hexagonal Al4SiC4 was studied in PBEsol+D3(BJ), where its electron effective mass equals 0.32 m_e.

Pd2Si in P-62m (+1.5% uniaxial strain along [11-20], other dimensions held) was studied in TM, where its density of states within about 0.2 eV of the Fermi level equals 0.214 states/eV per atom.

Within mBJ, KRbC2O2 in Cmcm (ε = +3% along [010], all other strain components zero) is found to have a calculated band gap of 4.56 eV.

Within HISS, Sr2CdPBi in P2_1/m is found to have a calculated smallest direct gap of 0.752 eV and a hole mass (harmonic mean over directions) of 0.124 m_e.

Ge4Zn2O4Br3Cl in P1 was studied in r²SCANh, where its calculated band gap equals 3.31 eV.

Within DFT-r2SCAN, CaFeIrGe2 in I-4m2 is found to have a magnetic moment of 0.55 μB/atom.

Within DFT-PBEsol, Sc4La2Sb2S in Cm is found to have a formation energy of -0.92 eV/atom.

Within DFT-HSE06, CdIn4Se7 in C2/c is found to have a calculated smallest direct gap of 1.099 eV.

W7Al in P4/mmm was studied in DFT-r2SCAN, where its density equals 17.27 g/cm³, its mean distance to the nearest neighbour equals 2.730 Å, its lattice constant a equals 4.448 Å, its lattice constant c equals 6.386 Å and its mean distance from the Al site to its 8 nearest neighbours equals 2.753 Å.

SrCaIr2Al6 in Amm2 was studied in DFT-r2SCAN, where its formation energy equals -0.57 eV/atom.

Within DFT-HSE06, RhCo4RuMoTa in Amm2 (ε_[100] = -1.5%, uniaxial) is found to have a density of states within about 0.2 eV of the Fermi level of 0.427 states/eV per atom, an energy relative to the unstrained cell of 3.962 meV/atom and a uniaxial stress, positive in tension of -6.674 GPa.

Within DFT-PBEsol, Al2InSb3 in Imm2 is found to have a bulk modulus of 50 GPa.

Within DFT (LDA), Fe2Ir5Ni2Si in P4/mmm is found to have a volume of 12.2 Å³/atom.

AgZrGe2 in P4/nmm was studied in DFT-HSE06, where its bulk modulus equals 116 GPa.

Within SCAN, SnGe4SiN8 in I-4 (remark: doubtful) is found to have a hole mass (harmonic mean over directions) of 1.506 m_e.

BiRuBa2O6 in Fm-3m was studied in DFT-HSE06 (remark: not the ground state), where its magnetic moment equals 0.30 μB/atom.